Within r²SCAN, Sc3TaN4 (Cmmm, No. 65) is found to have a density ρ of 7.01 g/cc, a formation energy with respect to competing phases of 35 meV atom⁻¹, a cohesive energy of 6.90 eV/atom and a N(EF) of 0.21 per eV per atom.

Within r²SCAN, V3Ru5CuGe (Cm, No. 8) is found to have a density ρ of 10.01 g/cc, a formation energy with respect to competing phases of 28 meV atom⁻¹, a cohesive energy of 5.64 eV/atom and a N(EF) of 0.32 per eV per atom.

Ti3O2N2 (Pmmm, No. 47) was studied in r²SCAN, where its density ρ equals 4.69 g/cc, its cohesive energy equals 6.63 eV/atom and its N(EF) equals 0.376 per eV per atom.

Within r2SCAN+rVV10, Si2OS3 (P2/c) is found to have a density ρ of 2.07 g/cc, a formation energy with respect to competing phases of 62 meV atom⁻¹ and a cohesive energy of 4.89 eV/atom.

La2Rh5PtB4 (Pmmm, No. 47) was studied in r²SCAN, where its density ρ equals 10.33 g/cc, its formation energy with respect to competing phases equals 58 meV atom⁻¹, its cohesive energy equals 6.18 eV/atom and its N(EF) equals 0.32 per eV per atom.

Within r²SCAN, Hf2IrAl3 (Ama2, No. 40) is found to have a density ρ of 10.51 g/cc, a formation energy with respect to competing phases of -28 meV atom⁻¹, a cohesive energy of 5.90 eV/atom and a N(EF) of 0.70 per eV per atom.

Within r2SCAN+rVV10, HfTi2B6 (P6/mmm, No. 191) is found to have a density ρ of 6.97 g/cc, a formation energy with respect to competing phases of 23 meV atom⁻¹, a cohesive energy of 7.13 eV/atom and a N(EF) of 0.11 per eV per atom.

La2Ti5O13 (C2, No. 5) was studied in r²SCAN, where its density ρ equals 5.10 g/cc, its formation energy with respect to competing phases equals 92 meV atom⁻¹ and its cohesive energy equals 6.82 eV/atom.

Within r²SCAN, Nb4SiSb2 (I4/mcm, No. 140) is found to have a density ρ of 7.95 g/cc, a formation energy with respect to competing phases of -22 meV atom⁻¹, a cohesive energy of 5.60 eV/atom and a N(EF) of 0.60 per eV per atom.

rock-salt GeSe was studied in HSEsol, where its density ρ equals 5.88 g/cc and its formation energy with respect to competing phases equals 62 meV atom⁻¹. Measurements on GeSe (Pnma) find a density of 5.6 g/cm³.

Within PBEsol, InSn4 (P6/mmm) is found to have a density ρ of 7.36 g/cc, a formation energy with respect to competing phases of 6 meV atom⁻¹ and a N(EF) of 0.50 per eV per atom.

ZnIn4ON4 (Cmc2_1, No. 36) was studied in r2SCAN+rVV10, where its density ρ equals 6.73 g/cc, its formation energy with respect to competing phases equals 26 meV atom⁻¹ and its cohesive energy equals 3.86 eV/atom.